Simulation summary

At the SG4 level, the (100) surface of Sr2Ga3 (Fdd2) (15.6 Å film) shows a density of states within about 0.2 eV of the Fermi level of 0.598 states/eV per atom.
At the r2SCAN level, a barium cobaltate(100) slab (Cmcm) (8.5 Å film) shows a density of states within about 0.2 eV of the Fermi level of 0.175 states/eV per atom, a spin polarisation near the Fermi level of 49.35 % and a largest spin moment on one atom of 1.984 μB.
At the vdW-DF-cx level, a Mg₇Sn(100) slab (I4/mmm) (11.2 Å film) (remark: doubtful) shows a density of states within about 0.2 eV of the Fermi level of 0.481 states/eV per atom.
According to HSE12, a Sc₄IrBi₂(101) slab (I4/mcm) (12.3 Å film) has a density of states within about 0.2 eV of the Fermi level of 0.318 states/eV per atom.